Crystal & Space group & Case & Theory & Remark & Result \\
\hline
amorphous SiO$_2$ slab with 2.1 –OSiMe3/nm² and 2.1 OH/nm² on its surface & - & O atom (in O3; bonded to 2 O) of reacted O3 (turned into CH3O3 (with CH3 from the slab, on Si)), coverage 0.69 per nm² & r²SCAN ΔSCF on r²SCAN+rVV10 geometries & not checked against measurements; one small patch, and a learned potential made the glass; the surface is metastable, as it has a lower form; other products may be lower & initial-state part of the O 1s shift (relative to O bonded to 2 O in gaseous O3) -5.40 eV \\
BAs & F-43m, cubic & Li interstitial at the (111) CTB, a rotation twin, charge +1 & r²SCAN (VASP) & not checked against measurements; uncertain by about 0.005 eV from the potential step across the fault & minimum segregation energy over sites in the planar fault, for the side of the polar fault on which the defect has the lower energy, negative if bound to the fault 0.015 eV; minimum segregation energy over sites near the planar fault, for the side of the polar fault on which the defect has the lower energy, negative if bound to the fault -0.001 eV \\
hydroxylated monoclinic HfO2(-111), with 2.3 terminal OH, 2.3 bridging OH and 2.3 H2O per nm² & - & reaction O-H* + Ta(NMe2)5 → O-Ta(NMe2)4* + HNMe2 (first ligand exchange), 1.31 nm² cell & r²SCAN+rVV10 & not checked against measurements & precursor-state adsorption energy before reaction (negative = bound) -0.96 eV; E$_{rxn}$ (separated products vs. separated reactants) -0.58 eV; reaction energy at the most stable site found, from separated reactants to separated products -1.51 eV; ΔE$_{rxn}$ from the separated reactants to the adsorbed products, prior to desorption -1.32 eV; energy needed to release the adsorbed product into the gas phase 0.74 eV \\
GaN & - & Tc-for-Ga substitution, charge +2, spin 1, about C3v symmetry, nucleus: Ga with 4 N at 1.92 to 2.02 Å, 3.24 Å from the atom with the most spin, mean of 6 alike & HSE & the isotropic part lacks core polarization & smallest-magnitude principal value of the ⁶⁹Ga hyperfine tensor 24.0 MHz; gallium-69 hyperfine parameter along the principal axis of second-strongest coupling 24.2 MHz; gallium-69 hyperfine parameter along the principal axis of strongest coupling 33.4 MHz \\
Pca2₁ ZrO$_2$ & - & (101) film at 0% biaxial strain & r²SCAN+rVV10 & - & average in-plane stress (positive = tensile, negative = compressive) -0.1 GPa \\
SiH$_2$I$_2$* dissociation to SiHI$_2$* + H* on the (10-12) face of Si-terminated NbSi$_2$ carrying 7.8 CH$_3$O per nm² & - & 1.53 nm² cell & harmonic transition-state theory on optB88-vdW//rev-vdW-DF2 & the same calculation in rev-vdW-DF2 missed its lab check on clean surfaces' barriers; the surface itself rearranges; includes a transfer of charge that depends on the cell, and is probably overstated; the barrier may be too high, as the path starts above the reactants' lowest state; the layer rearranges into a higher form than its reference, and a lower one may exist; the barrier may be too low, as DFT didn't follow the whole path & log10 k$_b$ (s⁻¹ per site, unit coverages) at 300 °C 3.5 \\
ordered Hf$_{0.5}$Zr$_{0.5}$O$_2$ & Pc, monoclinic & substitutional Si impurity at the Hf site neighboring the O self-interstitial ($\mathrm{Si_{Hf}}$–$\mathrm{O_{i}}$), polar orthorhombic phase, Hf and Zr in alternate (001) planes, charge +2, at a 4-fold site of O, C1 symmetry & HSE06 at r²SCAN's lattice & - & ⟨d(Si–O)⟩ over 3 O neighbors of the defect Si 1.641 Å; length of the defect's shortest O-O bond 1.433 Å; 2nd-shortest O-O bond length at the defect 1.441 Å \\
amorphous In-Ga-O with In:Ga = 1:2 & - & O atom (bonded to 3 Ga; to 1 In and 2 Ga without the defect; 3.00 Å from the defect) at an O vacancy (charge 0; the missing O was bonded to 3 Ga; nearest metals Ga at 1.5 Å, Ga at 1.5 Å, Ga at 2.4 Å, Ga at 3.0 Å and Ga at 3.0 Å) & HSE06 on r²SCAN geometries & such values missed their lab check; a learned potential made the glass & ¹⁷O quadrupole coupling constant (C_Q) -5.58 MHz \\
the aqueous oxidation of the Si-Si bond of Si(OH)3-SiH2BH3⁻ (a cluster model of boron-doped silicon) by peracetic acid & - & 3 further explicit waters, etchant at 1 mol/L, multistep oxidation & ωB97M-V/C-PCM//B3LYP-D4 & this method missed its lab check & largest free energy barrier at 25 °C measured from the reactants or any preceding minimum 101.5 kJ/mol; log10 of the per-bond transition state theory rate in s⁻¹ at 25 °C in 1 M etchant -5.0 \\
Mo & Im-3m, cubic & Cl occupying an interstitial site at a ⟨100⟩ dislocation of edge character, Burgers vector ⟨100⟩, line along ⟨011⟩, glide plane (011), one defect per 8.9 Å of line & GGA-PBEsol & - & shortest interatomic distance to Cl at the core 2.42 Å; Löwdin charge on Cl at the dislocation core 0.13 e; distance from the dislocation core center to the most stable site 1.2 Å; ΔV/V (Voronoi) of its most favorable site in the clean core 10.3 % \\
V$_2$N & P-31m, trigonal & Li diffusion by exchange with a vacancy, on V's site, paired with a vacancy of V & optB86b-vdW on r²SCAN geometries & not checked against measurements; a structure wasn't relaxed in its final electronic state; activation energies built on it missed their lab check & migration barrier within the (001) plane 2.92 eV; upper bound on the migration barrier for three-dimensional diffusion 2.98 eV; energy of the highest solute–vacancy exchange transition state above the lowest-energy solute–vacancy pair 1.41 eV \\
HfS$_2$, P-3m1 phase, with 1.04% of S replaced by N (3.1 × 10^20 cm^-3) & - & bulk layered crystal, periodic array of neutral dopants, at the undoped r2SCAN+rVV10 lattice, no spin-orbit coupling & LAK on r²SCAN+rVV10 geometries & not checked against measurements & E(lowest split CBM level, doped) − E$_{CBM}$(undoped) -0.042 eV; Bloch spectral weight of the lowest-lying level of the split CB edge 77 %; conduction band edge shift ΔE$_c$ on doping (second-lowest split level) 0.332 eV; spectral weight of the second-lowest CBM-derived level 13 % \\
amorphous In-Zn oxide (In:Zn = 1:1) & - & Zn atom (bonded to 3 O; 3.83 Å from the defect) at an O vacancy (charge +2; the missing O was bonded to 1 In and 2 Zn; nearest metals Zn at 2.0 Å, Zn at 2.1 Å, In at 2.2 Å, Zn at 3.4 Å and Zn at 3.6 Å) & HSE06 on r²SCAN geometries & such values missed their lab check; a learned potential made the glass & ⁶⁷Zn NQCC (C_Q) 55.2 MHz \\
Si (Fd-3m) with S on 0.781% of the Si sites (3.9×10²⁰ cm⁻³) & - & periodic array of neutral dopants, at the undoped r2SCAN lattice, no spin-orbit coupling & r²SCAN & not checked against measurements; its carriers are neither clearly free nor bound & computed mean energy of the in-gap impurity band above the valence band maximum 0.70 eV; computed minimum energy E$_{min}$ of the impurity-derived gap states (vs. VBM) 0.38 eV; computed energy above the VBM of the top of the impurity band in the bandgap 0.82 eV; electron filling of the in-gap dopant band 94 %; fraction of the in-gap impurity band localized on S 13 %; degree of localisation of the in-gap impurity band on the atoms neighbouring S 33 % \\
Ni & Fm-3m, cubic & unsupported (111) film with a thickness of 0.4 nm, made, 2 atomic layers, 300 K, current along [1-21] & GGA-PBEsol & not checked against measurements & Sharvin conductance per unit width with E$_F$ shifted by -0.2 eV 9.06 G₀/nm; Sharvin conductance per unit width with E$_F$ shifted by -0.1 eV 8.93 G₀/nm; Sharvin conductance per unit width with E$_F$ shifted by +0.1 eV 9.31 G₀/nm; Sharvin conductance per unit width with E$_F$ shifted by +0.2 eV 9.52 G₀/nm \\
Ti$_2$N & P4$_2$/mnm, tetragonal & Hf diffusion by exchange with a vacancy, on Ti's site, paired with a vacancy of Ti, rich limits set by the pure elements or spontaneous vacancies, ignoring other compounds & r²SCAN & this method missed its lab check; diffusion in real samples may be far faster & E$_a$ for diffusion, equilibrium c$_v$, Ti-rich 6.14 eV; E$_a$ for diffusion, equilibrium c$_v$, N-rich 3.94 eV \\